Simulation summary

InGaZnO4 in a low-density amorphous state at 5.24 g/cm³, H atom (of a hydroxyl; nearest O at 0.966 and 2.47 Å; its O has Ga at 1.88 Å (which has 4 O), In at 2.15 Å (5 O)) at interstitial H (charge +1; as a hydroxyl; nearest metals Ga at 2.4 Å, In at 2.6 Å, Zn at 3.2 Å, Zn at 3.4 Å and Ga at 3.8 Å)
functional: r2SCAN meta-GGA
remark: such values missed their lab check, which had only other elements; a learned potential made the glass; the structure isn't a minimum in HSE06
quadrupole coupling C_Q of ²H: 0.298 MHz
field-gradient asymmetry η: 0.09